Simulation summary

Task: estimate the DFT-PBEsol result for neutral V(Ge) (next to 1 Ge and 3 Si) in ordered Si₀.₅Ge₀.₅ in No. 156 (periodic cell with 32 atoms).
Answer: theoretical HOMO-LUMO gap 0.000 eV

Task: estimate the DFT-r2SCAN result for Ga substituting for Al (site 1 of 2) in Ti8Al4CN3 in P-3m1 (8.33% Ga).
Answer: density of states N(E) averaged over approximately EF ± 0.4 eV 0.419 states/eV per atom

Task: estimate the DFT-PBE result for Zn(Li) in LiCuO in No. 139 (1 out of 12).
Answer: energy of substitution 2.92 eV

Q: What does DFT-PBE give for V substituting for Mo in NbMoSe2Te2 in P3m1 (1 in 4) (remark: doubtful)?
A: The density of states N(E) averaged over approximately EF ± 0.4 eV is 0.578 states/eV per atom.

Q: What does AM05 give for La substituting for Zr (site 1 of 2) in Zr2TiSiO8 in I-4m2 (1 in 6) (remark: doubtful: the moment doesn't fit the electron count, so bands are partly filled on this k-mesh)?
A: The total magnetization of the cell is 0.535 μB and the maximum local spin moment is 0.055 μB.

Task: estimate the DFT-PBE result for neutral V(Sc) (site 3 of 4) in GaSc₂N₃ in No. 156 (periodic cell with 36 atoms).
Answer: avg. 1NN radial relaxation around the defect (+ outward, − inward) 0.097 Å and maximum host-atom displacement 0.192 Å

Q: What does PET-OMAD-S+D3(BJ) (machine-learned potential) give for ordered In₀.₅Ga₀.₅S₀.₅Se₀.₅ in No. 160?
A: The minimum optical phonon frequency ω_min at the Γ point (imaginary modes negative) is 43.24 1/cm.

Q: What does SCAN give for the (010) surface plane of Ga₃P₂As in No. 44 (thickness t = 17.8 Å)?
A: The electron affinity χ is 4.16 eV.

Task: estimate the DFT-HSE06 result for Mn(Li) in Li₂ZnOSe in No. 123 (1 out of 16) (remark: doubtful: the moment doesn't fit the electron count, so bands are partly filled on this k-mesh).
Answer: theoretical largest energy gap near the Fermi level 0.609 eV, theoretical HOMO-LUMO gap 0.000 eV, total magnetization of the cell 4.749 μB and maximum local spin moment 3.972 μB

Q: What does DFT-HSE06 give for C(N) (site 3 of 3) in GaSc₅N₆ in No. 164 (with 16.7% carbon)?
A: The theoretical HOMO-LUMO gap is 0.000 eV.

Q: What does SCAN give for the (010) surface of ZrPtSi in Pnma (3.9 Å film) (remark: doubtful: it includes the strain energy of another functional's geometry)?
A: The surface energy σ is 2.34 J m⁻².

Task: estimate the DFT-PBE result for InAlPSb in Pmm2.
Answer: maximum zone-centre vibrational frequency of the computational cell 382.3 1/cm

Q: What does DFT-r2SCAN give for the (101̄0) surface plane of Ga₆AsP₂Sb₃ in No. 157 (thickness t = 18.7 Å) (remark: doubtful: it includes the strain energy of another functional's geometry)?
A: The surface energy σ is 0.43 J m⁻².

Q: What does PBE+D3(BJ) give for neutral V(As) (site 2 of 5) in ordered In₀.₂Ga₀.₈As in No. 8 (periodic cell with 30 atoms) (remark: doubtful: the moment doesn't fit the electron count, so bands are partly filled on this k-mesh)?
A: The total magnetization of the cell is 0.778 μB and the maximum local spin moment is 0.185 μB.

Task: estimate the PBEsol+D3 result for the (110) surface of orthorhombic tridymite (SiO2) in C2221 (4.4 Å film).
Answer: valence band maximum below the vacuum level 8.09 eV
Experimentally, SiO2 (amorphous) has an ionisation energy of 9.4 eV.

Task: estimate the DFT-PBEsol result for LuGaB₄ in No. 65.
Answer: bulk modulus 174 GPa

Q: What does DFT-PBEsol give for the (112̄0) surface plane of ordered Ta₀.₅Nb₀.₅N in No. 187 (thickness t = 8.9 Å)?
A: The surface energy σ is 2.88 J m⁻².

Q: What does PET-MAD-S 1.6 (machine-learned potential) give for neutral As(Ga) in In₂GaAs₃ in No. 156 (24 atoms per supercell, pure elements as reference)?
A: The energy of formation is 1.76 eV.

Task: estimate the DFT-PBE result for Ti(Na) in NaCuAs in No. 194 (1 out of 8) (remark: doubtful).
Answer: energy of substitution -0.66 eV

Q: What does DFT-PBEsol give for B(C) in cubic diamond (C) (1 out of 54) (remark: doubtful)?
A: The total magnetization of the cell is 0.277 μB and the maximum local spin moment is 0.018 μB.

Q: What does DFT-PBEsol give for the (010) surface of BaSrF2I2 in P21/m (9.1 Å film)?
A: The valence band maximum below the vacuum level is 5.96 eV.

Q: What does DFT-HSE06 give for the (001) surface plane of c-Si (13.6-Å-thick slab passivated with hydrogen)?
A: The valence band maximum below the vacuum level is 5.32 eV.

Task: estimate the PET-MAD-S 1.6 (machine-learned potential) result for Y₄P₂SeS₂ in No. 111.
Answer: Voigt–Reuss–Hill shear modulus 9.52 GPa, modulus of elasticity (Hill average) 26.90 GPa, maximum zone-centre vibrational frequency of the computational cell 372.8 1/cm, energy relative to the composition-weighted average of Y₄P₂Se₃ and Y₄P₂S₃ in their P4̄3m forms -1.880 meV atom⁻¹, νH 0.412 and longitudinal wave speed cL in a polycrystal 4.326 km s⁻¹

Task: estimate the DFT-PBEsol result for ordered Sn₀.₅Ge₀.₅ in No. 186.
Answer: density of states N(E) averaged over approximately EF ± 0.2 eV 0.039 states/eV per atom

Q: What does B3LYP give for InGa₅N₆ in No. 1?
A: The theoretical largest energy gap near the Fermi level is 2.876 eV and the theoretical HOMO-LUMO gap is 2.876 eV.

Task: estimate the DFT-PBE result for the (11-20) surface of GdEuO2 in R3m (5.7 Å film).
Answer: maximum local spin moment 6.702 μB

Task: estimate the DFT-PBEsol result for the (112̄0) surface plane of ordered Hg₀.₅Zn₀.₅Te in No. 160 (thickness t = 8.9 Å).
Answer: mean distance to the closest neighbouring atom 2.640 Å, extent of the slab's atomic coordinates along the surface normal 7.499 Å and min. internuclear distance 2.582 Å

Task: estimate the DFT-PBEsol result for ordered Ta₀.₅Nb₀.₅P in No. 7.
Answer: theoretical density 8.993 g/cm³, mean distance to the closest neighbouring atom 2.513 Å, length of lattice vector a 4.688 Å, lattice parameter b 4.688 Å, unit cell dimension c 6.111 Å and cell angle beta (conventional cell) 112.5 °

Task: estimate the HSE06@PBE result for the (110) surface of zinc-blende HfC in F-43m (7.1 Å film).
Answer: theoretical band gap Eg 1.03 eV

Task: estimate the MACE-MPA-0 (machine-learned potential) result for Ta₂W₂CN₃ in No. 156 (remark: without LO-TO splitting).
Answer: highest Γ-point phonon frequency 504 1/cm

Q: What does SevenNet-0+D3(BJ) (machine-learned potential) give for neutral V(Mo) in ordered W₀.₅Mo₀.₅SSe in No. 156 (24 atoms per supercell, pure elements as reference)?
A: The energy of formation is 4.51 eV.

Q: What does DFT-r2SCAN give for the (101) surface plane of AuTl₂ in No. 140 (thickness t = 8.9 Å)?
A: The density of states N(E) averaged over approximately EF ± 0.2 eV is 0.391 states/eV per atom.